{"compound": "Pb4TeSeS2", "space_group": "Fmm2, No. 42", "method": "SevenNet-0 (machine-learned potential)", "volume [Å³ per atom]": 33.2}
{"compound": "TaNbP2", "space_group": "C2, No. 5", "system": "under biaxial strain of -1% in the (010) plane", "method": "PET-OMat-S (machine-learned potential)", "volume [Å³ per atom]": 15.9}